formula & symmetry & case & method & remark & surface energy [J/m2] \\
\hline
Ba$_{3}$O$_{2}$ (1 0 1) surface & I4$_{1}$md, #109 & - & r2SCAN+rVV10 & - & 0.4 \\
Pd$_{25}$Ge$_{9}$ (0001) surface & P$\bar{3}$, #147 & - & r2SCAN+rVV10 & - & 1.8 \\
Bi2SeS2 & Pnma & (301) surface & r2SCAN+rVV10 & - & 0.3 \\
defect chalcopyrite HgAl$_{2}$S$_{4}$ (1 0 0) surface & - & - & DFT (r2SCAN) & - & 0.5 \\
Gd$_{2}$Co$_{3}$Ga$_{9}$ (1 0 0) surface & Cmcm, #63 & - & DFT (r2SCAN) & - & 1.4 \\
Ag$_{3}$Pb$_{2}$Cl$_{7}$ (4 0 1) surface & Cmc2$_{1}$, #36 & - & r2SCAN+rVV10 & perhaps lowered by a distortion & 0.3 \\
Ti$_{2}$GeN (10$\bar{1}$0) surface & P6$_{3}$/mmc, #194 & - & DFT (r2SCAN) & - & 1.5 \\
CrPt5 & Cmmm & (131) surface & DFT (r2SCAN) & - & 1.8 \\
yttrium monoaluminate perovskite (0 0 1) surface & - & - & r2SCAN+rVV10 & - & 2.0 \\
Ga$_{2}$PbTe (1 0 2) surface & I$\bar{4}$2d, #122 & - & r2SCAN+rVV10 & - & 0.5 \\
Sr$_{8}$Ni (3 3 1) surface & Fm$\bar{3}$m, #225 & - & DFT (r2SCAN) & - & 0.4 \\
La$_{4}$ThBi$_{5}$ (0 0 1) surface & I4/m, #87 & - & r2SCAN+rVV10 & - & 0.7 \\